Calculated properties

crystal, space group, system, functional, remark, result
Rh, "Fm-3m, cubic", "(111) cleavage with Sc replacing Rh atoms at the fracture plane, 4.0 Sc atoms/nm² (1 per 4 primitive surface cells), charge-neutral supercell, cleaved between atomic layers 2.19 Å apart", PBEsol on rescaled r²SCAN geometries, not checked against measurements; may be of another magnetic state, relaxed work of separation W_sep (both surfaces combined) 4.67 J m-2
SiO2, "P4_2/mnm, tetragonal", "decohesion between adjacent (001) planes, rutile phase, mixed Si/O termination on both faces, cut through a 1.33 Å interlayer gap", DFT (r2SCAN), not checked against measurements; may depend on the slab's thickness, ideal work of separation to form two surfaces relaxed with (1×1) periodicity 5.83 J m-2
Zr, "P6_3/mmc, hexagonal", "decohesion between adjacent (11-20) planes, bulk interplanar distance at the cut d = 1.62 Å", DFT (r2SCAN), not checked against measurements; r2SCAN probably overstates the clean faces' magnetism, ideal work of separation to form two surfaces relaxed with (1×1) periodicity 3.53 J m-2; unrelaxed work of separation (both surfaces combined) 3.74 J m-2; peak tensile stress in unrelaxed cleavage 17.4 GPa; crack opening at the maximum of the traction–separation curve 0.8 Å; rigid separation energy per cut bond 0.56 eV
TaN, "Fm-3m, cubic", "decohesion between adjacent (111) planes, interlayer spacing 1.27 Å at the cut, Ta termination on one face and N on the other", RPBE on rescaled r²SCAN geometries, "not checked against measurements; in r2SCAN the structure is unstable, or nearly so, even before it's strained; may depend on the slab's thickness; the slab may have begun to change phase, so it may depend on the thickness; the clean faces are a reconstruction, which may need heat to form; the slab has begun to turn into another phase", ideal work of separation to form two surfaces relaxed with (1×1) periodicity 2.25 J m-2
Au, "Fm-3m, cubic", "decohesion between adjacent (110) planes, bulk interplanar distance at the cut d = 1.46 Å", r²SCAN+rVV10 on r²SCAN geometries, not checked against measurements, ideal work of separation to form two surfaces relaxed with (1×1) periodicity 2.85 J m-2; unrelaxed work of separation (both surfaces combined) 3.00 J m-2; rigid-block cohesive strength estimated at the separation of maximum traction in r2SCAN 15.9 GPa
CuAu, "P4/mmm, tetragonal", "decohesion between adjacent (100) planes, CuAu-I type, split between planes spaced 2.01 Å apart, Cu and Au in the top layer of each half", PBEsol on rescaled r²SCAN geometries, not checked against measurements, ideal work of separation to form two surfaces relaxed with (1×1) periodicity 2.85 J m-2; unrelaxed work of separation (both surfaces combined) 2.88 J m-2; rigid-block cohesive strength estimated at the separation of maximum traction in r2SCAN 20.9 GPa
Cu, "Fm-3m, cubic", "(111) cleavage with Bi replacing Cu atoms at the fracture plane, 2.01 Bi atoms/nm² (1 per 9 primitive surface cells), charge-neutral supercell, cleaved between atomic layers 2.06 Å apart", r²SCAN+rVV10 on r²SCAN geometries, not checked against measurements, relaxed work of separation W_sep (both surfaces combined) 2.79 J m-2
Ir, "Fm-3m, cubic", "(111) cleavage with W replacing Ir atoms at the fracture plane, 3.91 W atoms/nm² (1 per 4 primitive surface cells), charge-neutral supercell, cleaved between atomic layers 2.22 Å apart", PBEsol on rescaled r²SCAN geometries, not checked against measurements, relaxed work of separation W_sep (both surfaces combined) 5.61 J m-2
TiSi, Pnma, "cleavage on the (110) plane, FeB-type structure, axes b < c < a, cut between atomic planes 0.47 Å apart, with Ti outermost on both sides", DFT (r2SCAN), not checked against measurements, ideal work of separation to form two surfaces relaxed with (1×1) periodicity 3.83 J m-2; unrelaxed work of separation (both surfaces combined) 4.28 J m-2; peak tensile stress in unrelaxed cleavage 30.6 GPa; crack opening at the maximum of the traction–separation curve 0.52 Å; rigid separation energy per cut bond 0.83 eV
SrO, "Fm-3m, cubic", "decohesion between adjacent (110) planes, strontium and oxygen in the top layer of each fracture surface, split between planes spaced 1.82 Å apart", PBEsol on rescaled r²SCAN geometries, not checked against measurements, ideal work of separation to form two surfaces relaxed with (1×1) periodicity 2.51 J m-2; unrelaxed work of separation (both surfaces combined) 2.89 J m-2; rigid-block cohesive strength estimated at the separation of maximum traction in r2SCAN 16.4 GPa
SiC, F-43m, "cleavage on the (100) plane, cut between atomic planes 1.09 Å apart, with Si outermost on one side and C on the other, reconstructed in a cell of 4.35 × 4.35 Å", r²SCAN+rVV10 on r²SCAN geometries, not checked against measurements; may depend on the slab's thickness, work of cleavage into two relaxed surfaces with the energetically most favourable structure found at the r2SCAN level 7.43 J m-2
MoSi2, "P6_222, hexagonal", "decohesion between adjacent (10-11) planes, C40 structure, cut through one atomic plane with its atoms split between the two sides, Si-terminated on both sides", PBEsol on rescaled r²SCAN geometries, "not checked against measurements; may be of another magnetic state; treated as a metal, though r2SCAN gives it a small gap", ideal work of separation to form two surfaces relaxed with (1×1) periodicity 4.69 J m-2
Ru, "P6_3/mmc, hexagonal", "(0001) cleavage with Ta replacing Ru atoms at the fracture plane, 15.79 Ta atoms/nm² (1 per primitive in-plane cell), charge-neutral supercell, cleaved between atomic layers 2.13 Å apart", RPBE on rescaled r²SCAN geometries, not checked against measurements; may be of another magnetic state, relaxed work of separation W_sep (both surfaces combined) 4.97 J m-2
Mo, Im-3m, "cleavage through a sheet of Al on Mo sites in the (100) plane, 2.52 Al per nm² or 1 per 4 primitive cells of the plane, neutral cell, cut between atomic planes 1.58 Å apart", DFT (r2SCAN), not checked against measurements; r2SCAN probably overstates the clean faces' magnetism, relaxed work of separation W_sep (both surfaces combined) 6.31 J m-2
Bi2O2Se, "I4/mmm, tetragonal", "decohesion between adjacent (001) planes, anti-ThCr2Si2-type structure, with a stepped cut in a cell of 3.89 × 7.79 Å", PBEsol on rescaled r²SCAN geometries, "not checked against measurements; the clean faces are a reconstruction, which may need heat to form; may depend on the slab's thickness", work of cleavage into two relaxed surfaces with the energetically most favourable structure found at the r2SCAN level 1.09 J m-2
Cu3Pt, Pm-3m, "cleavage on the (100) plane, L12 structure, cut between atomic planes 1.84 Å apart, with Cu and Pt outermost on one side and Cu on the other", DFT (r2SCAN), not checked against measurements, ideal work of separation to form two surfaces relaxed with (1×1) periodicity 3.80 J m-2; unrelaxed work of separation (both surfaces combined) 3.83 J m-2; peak tensile stress in unrelaxed cleavage 26.0 GPa; crack opening at the maximum of the traction–separation curve 0.6 Å; rigid separation energy per cut bond 0.41 eV
WC, "P-6m2, hexagonal", "decohesion between adjacent (01-12) planes, structure type WC, stepped cleavage surfaces, lateral cell size 5.79 × 5.82 Å", r²SCAN+rVV10 on r²SCAN geometries, not checked against measurements; r2SCAN probably overstates the clean faces' magnetism, work of cleavage into two relaxed surfaces with the energetically most favourable structure found at the r2SCAN level 8.87 J m-2
Re, "P6_3/mmc, hexagonal", "decohesion between adjacent (10-11) planes, cut between atomic planes 1.75 Å apart, reconstructed in a cell of 5.24 × 5.51 Å at 105°", DFT (r2SCAN), "not checked against measurements; in r2SCAN the structure is unstable, or nearly so, even before it's strained", work of cleavage into two relaxed surfaces with the energetically most favourable structure found at the r2SCAN level 7.02 J m-2
NiSi, "Pnma, orthorhombic", "decohesion between adjacent (100) planes, MnP-type, b < a < c, cleaved between atomic layers 0.73 Å apart, both faces Si-terminated", PBEsol on rescaled r²SCAN geometries, not checked against measurements; may depend on the slab's thickness, ideal work of separation to form two surfaces relaxed with (1×1) periodicity 4.89 J m-2
AlN, "F-43m, cubic", "decohesion between adjacent (100) planes, interlayer spacing 1.09 Å at the cut, N termination on one face and Al on the other", PBEsol on rescaled r²SCAN geometries, not checked against measurements; may depend on the slab's thickness, ideal work of separation to form two surfaces relaxed with (1×1) periodicity 11.19 J m-2; unrelaxed work of separation (both surfaces combined) 11.52 J m-2
Co, P63/mmc, "cleavage through a sheet of Pt on Co sites in the (0001) plane, 4.78 Pt per nm² or 1 per 4 primitive cells of the plane, neutral cell, cut between atomic planes 1.98 Å apart", DFT (PBEsol), not checked against measurements, relaxed work of separation W_sep (both surfaces combined) 4.61 J m-2
PtSi, "Pnma, orthorhombic", "decohesion between adjacent (101) planes, MnP-type, b < a < c, cleaved between atomic layers 0.78 Å apart, both faces Si-terminated", RPBE on rescaled r²SCAN geometries, "not checked against measurements; in r2SCAN the structure is unstable, or nearly so, even before it's strained", ideal work of separation to form two surfaces relaxed with (1×1) periodicity 2.17 J m-2; unrelaxed work of separation (both surfaces combined) 2.62 J m-2; rigid-block cohesive strength estimated at the separation of maximum traction in r2SCAN 24.1 GPa